According to r²SCAN, Rh4GaSi3 (space group R3) has a bulk elastic modulus of 192 GPa.
At the r²SCAN level, Mn2Ir (space group Pnma) shows a 3d orbital population per Mn atom (occupied states) of 5.6, an occupied Mn 3d band center relative to the Fermi level of -3.09 eV, a 5d orbital population per Ir atom (occupied states) of 8.2 and an occupied Ir 5d band center relative to the Fermi level of -3.15 eV.
According to r2SCAN+rVV10, SnSe3 (space group P21/m) has a solar absorptivity of the opaque material of 49 %, a fraction of daylight transmitted by a 10-nm-thick film of 28 %, a width of the hyperbolic region of 0.00 eV and a mean imaginary dielectric constant ε₂ due to interband transitions at wavelengths of 800 to 2500 nm of 26.
At the r2SCAN+rVV10 level, TcC4H6S4 (space group C2/m) shows a Vzz(Tc) of 12.6 ×10²¹ V/m², an asymmetry parameter η of the Tc EFG tensor of 0.69, a magnitude of the Tc quadrupole coupling constant of 39.4 MHz and a highest ν_NQR(Tc) of 6.30 MHz.
According to r2SCAN+rVV10, C4H2CoN2O5S (space group P21) has a 3d orbital population per Co atom (occupied states) of 7.2, a mean energy of the filled cobalt 3d states measured from the valence band edge of -1.89 eV, a 2p orbital population per C atom (occupied states) of 2.0, a mean energy of the filled carbon 2p states measured from the valence band edge of -6.86 eV, a 2p orbital population per O atom (occupied states) of 4.8 and a mean energy of the filled oxygen 2p states measured from the valence band edge of -4.56 eV.
At the r2SCAN shifted to the HSE06 gap level, Lu3BiO3 (space group C2/m) shows a b-axis refractive index at 589 nm of 2.67, a 589 nm refractive index along an indicatrix axis inclined at 15° to a of 3.01 and a principal index of refraction at λ = 589 nm with vibration direction 43° from c of 3.41.
At the r²SCAN level, BaPd5Sb2 (space group Immm) shows a 5p orbital population per Ba atom (occupied states) of 6.0, an occupied Ba 5p band center relative to the Fermi level of -13.50 eV, a 4d orbital population per Pd atom (occupied states) of 9.4, an occupied Pd 4d band center relative to the Fermi level of -2.84 eV, a 5s orbital population per Sb atom (occupied states) of 1.6 and an occupied Sb 5s band center relative to the Fermi level of -10.01 eV.
At the r²SCAN level, BaNi3Ga2 (space group C2/m) shows a real part of the dielectric function at 633 nm of -4.5 and an imaginary part of the dielectric function at 633 nm of 14.
According to r²SCAN, ThCoBi (space group F-43m) has a splitting of the top two valence bands of 0.00 eV.
According to r²SCAN, CaMnCuAs2 (space group I-4m2) has a magnetisation μ0M of 0.49 T and a Fermi-level spin polarization of 100 %.
According to r2SCAN+U, AuV2O6 (space group P-1) has an E(VB) − E(VB−1) in the spin channel of the valence-band maximum of 1.48 eV.
At the r²SCAN level, CaRhIr2Al4 (space group R-3m) shows a plasma energy ħω_p of 3.46 eV, a root-mean-square Fermi velocity of 7.92 ×10⁵ m/s, an electrical resistivity times electron MFP of 34.8 ×10⁻¹⁶ Ω m², a smallest intraband plasma frequency of 1.28 eV, a maximum plasma frequency of 4.14 eV and a ρλ product along the best axis of 24.9 ×10⁻¹⁶ Ω m².